DFT results

crystal & space group & system & theory & remark & result \\
\hline
α-cristobalite SiO$_{2}$(101) with 4.9 Q³ silanols/nm² & - & O atom (in C4H10GaO3; bonded to C and O) of the adsorbed product of the step O-GaEt2* + O3 → O-GaEt(CH2CH2-OOOH)* (earlier: GaEt3 binds at O-H and loses Et as C2H6), adsorption density 0.61 nm⁻² & HSE06 ΔSCF on r2SCAN+rVV10 geometries & not checked against measurements; the product may have lower forms; less sure, as electrons probably drifted into a level that the hole pulls down & O 1s core-level shift (CLS) from O bonded to O in the free O$_{3}$ molecule -2.78 eV \\
V interstitial in a-Si$_{3}$N$_{4}$ & - & q = 0, ensemble mean over amorphous models, lowest-energy site in each & PBEsol on r2SCAN geometries & not checked against measurements; a learned potential made the glass; the guest binds to a flaw of the glass in some cells & dissolution energy relative to bulk V 1.05 eV; solution energy relative to a free V atom -4.93 eV \\
isolated bromine adatom on an unsupported 2H-MoTe$_{2}$ monolayer & - & - & rev-vdW-DF2 & a further charge may be stable & charge state with the lowest formation energy at midgap E$_{F}$ -1 e \\
hexagonal molybdenum monocarbide (MoC) & P$\bar{6}$m2 & cadmium replacing carbon & RPBE on r2SCAN geometries & not checked against measurements & heat of solution of cadmium (references: bulk Cd, diamond-phase carbon) 9.51 eV \\